| Formula | Symmetry | System | Theory | Remark | Result |
|---|---|---|---|---|---|
| amorphous SiO<sub>2</sub> with 4.1 OH/nm² | - | band of the O-H stretch of weakly hydrogen-bonded OH bonded to Si (one mode per cell) at the reacting site after the step O-H* + (O)2Hf(C5H5)(NMe2)* → (O)3Hf(C5H5)* + HNMe2 (earlier: HfCp(NMe2)3 binds at O-H and loses NMe2 as HNMe2, then the grafted group loses NMe2 as HNMe2 to another O-H), simulation cell of 1.5 nm² | rev-vdW-DF2 | such values missed their lab check in r2SCAN+rVV10; one small patch, and a learned potential made the glass; the product may have lower forms | harmonic wavenumber 3668 cm^-1 |
| ruthenium(0001) carrying a quarter monolayer of oxygen in hcp hollows, (2×2) | - | gain peak (mostly the symmetric C-H stretch of CH3 bonded to C) in the infrared difference spectrum (after less before, reacting groups only, field normal to the surface, 20 cm-1 line width) of the step ZnEt2 → ZnEt* + Et*, simulation cell of 1.0 nm² | r²SCAN+rVV10 | such values missed their lab check in r2SCAN+rVV10; the product may have lower forms | harmonic wavenumber 2990 cm^-1 |
| alpha-quartz germania | - | Hf<sub>Ge</sub>-Si<sub>Ge</sub> complex, charge 0, C1 symmetry, local vibrational mode: the 2nd highest of 9, mainly a stretch of O-Si | RPBE at r²SCAN's lattice | its lab check passed, but had no case like this; may lie within the host's longitudinal optical band | harmonic wavenumber 982 cm^-1 |
| Si(100)-(2×1), with one H on each dimer atom | - | band of the skeletal bend at C bonded to two C and O (mixed with the rock of CH3 bonded to C; the 3rd highest in wavenumber of 4 such; 2 modes per cell) at the reacting site after the step Si-H* + Ir(acac)3 → Si-Ir(acac)2* + Hacac, 1.2 nm² cell | GGA-PBEsol | the product may have lower forms | harmonic band position averaged over modes with intensities as weights 529 cm^-1 |
| corundum (aluminum oxide) | - | N<sub>O</sub>-Cu<sub>i</sub> complex, charge 0, C1 symmetry, local vibrational mode: the only one | r²SCAN | its lab check passed, but had no case like this; may lie within the host's longitudinal optical band | harmonic wavenumber 896 cm^-1 |
| diamond-cubic Ge | Fd-3m | N on Ge's site next to a vacancy of Ge, at the measured lattice, charge -3, C3v symmetry, local vibrational mode: the only one, 2-fold degenerate | RPBE | - | ω<sub>harm</sub> (64-site cell, 1 k-point) 524 cm^-1 |
| monoclinic hafnia | P2<sub>1</sub>/c | S<sub>O</sub>-Ti<sub>Hf</sub> complex, charge +4, at a 3-fold site of O, C1 symmetry, local vibrational mode: the 2nd highest of 2, mainly a stretch of O-S | r²SCAN | its lab check passed, but had no case like this; may lie within the host's longitudinal optical band | harmonic wavenumber 859 cm^-1; ω<sub>harm</sub> (³²S → ³⁴S at the defect S atom) 853 cm^-1; harmonic vibrational frequency with ¹⁸O substituted for ¹⁶O at an O site 1.60 Å from the defect S atom 831 cm^-1 |
| indium phosphide (InP) | - | Si<sub>In</sub>, charge +1, Td symmetry, local vibrational mode: the 2nd highest of 2 found about its light atoms, 3-fold degenerate, in a phonon gap | PBEsol at r²SCAN's lattice | its lab check passed, but had no case like this; further local modes may be missing | ω<sub>harm</sub> (64-site cell, 1 k-point) 203 cm^-1 |
| adsorbate-free Ir(111) | - | band of the rock of CH2 bonded to C and Ir (mixed with the rock of CH3 bonded to C; 2 modes per cell) at the reacting site after the step ZnEt* → Zn* + Et* (earlier: ZnEt2 dissociates at its bond to Et), simulation cell of 1.0 nm² | r²SCAN+rVV10 | such values missed their lab check in r2SCAN+rVV10; noisy force constants; the product may have lower forms | harmonic band position averaged over modes with intensities as weights 659 cm^-1; harmonic frequency with H replaced by D 492 cm^-1 |
| amorphous InGaZnO4 with 6.9 OH per nm² | - | band of the bend of OH bonded to Ga (the lower in wavenumber of 2 such; one mode per cell) at the reacting site after the step O-H* + O-AlMe2* → (O)2AlMe* + CH4 (earlier: AlMe3 monomer binds at O-H and loses Me as CH4), 1.2 nm² cell | r²SCAN+rVV10 | such values missed their lab check in r2SCAN+rVV10; one small patch, and a learned potential made the glass; noisy force constants; the product may have lower forms | harmonic wavenumber 820 cm^-1; harmonic frequency with H replaced by D 591 cm^-1 |
| aluminum nitride (AlN) | - | B<sub>Al</sub>-C<sub>N</sub> complex, charge +2, Cs symmetry, local vibrational mode: the highest of 2, shared by the defect's B and C | r²SCAN | - | harmonic wavenumber 1181 cm^-1; harmonic vibrational frequency with the defect's ¹¹B replaced by ¹⁰B 1216 cm^-1; vibrational frequency in the harmonic approximation with the defect's C labelled as ¹³C rather than ¹²C 1165 cm^-1 |
| gallium arsenide (GaAs) | - | N<sub>As</sub>-Si<sub>As</sub> complex, charge -1, Cs symmetry, local vibrational mode: the 6th highest of 6, mainly a stretch of Ga-Si | r²SCAN | - | harmonic wavenumber 370 cm^-1; harmonic LVM frequency ω with ³⁰Si instead of ²⁸Si as the defect Si atom 360 cm^-1 |
| zinc oxide (ZnO) | - | N<sub>O</sub>-S<sub>O</sub> complex, charge -1, C1 symmetry, local vibrational mode: the highest of 4 | HSE06 at r²SCAN's lattice | its lab check passed, but had no case like this | harmonic wavenumber 679 cm^-1 |
| adsorbate-free Mo(110) | - | band of the Mo-O stretch of O bonded to C and three Mo (mixed with the skeletal bend at Mo bonded to 10 Mo and O; the lower in wavenumber of 2 such; one mode per cell) at the reacting site before the step OMe* → H2C=O* + H* (earlier: OMe is adsorbed alone), simulation cell of 1.1 nm² | GGA-PBEsol | such values missed their lab check in r2SCAN+rVV10 | harmonic wavenumber 319 cm^-1 |
| zinc-blende ZnS | - | H<sub>i</sub>, charge +1, C3v symmetry, further mode above the host's phonon bands: the highest of 2, largest on an S with 4 Zn as neighbours | r²SCAN | - | harmonic wavenumber 370 cm^-1 |
| zircon-type hafnium silicate | - | B<sub>Si</sub>-Ti<sub>Hf</sub> complex, charge -1, C2v symmetry, local vibrational mode: the 2nd highest of 4, in a phonon gap | RPBE at r²SCAN's lattice | its lab check passed, but had no case like this | harmonic wavenumber 833 cm^-1 |